{"formula": "cubic GaAs", "case": "carbon interstitial, neutral, 2 unpaired electrons", "xc": "HSE06 (partly with r2SCAN force constants) + T-matrix and Boltzmann transport", "remark": "the same calculation in r2SCAN missed its lab check; leaves out scattering by the defect's spin or reorientation; from a small supercell, whose images affect the defect strongly; rough, as an atom is too loosely held to be harmonic", "defect concentration for a 10% reduction in lattice thermal conductivity at 300 K [per cm³]": 1.1e+19, "defect concentration for a 50% reduction in lattice thermal conductivity at 300 K [per cm³]": 1.7e+20}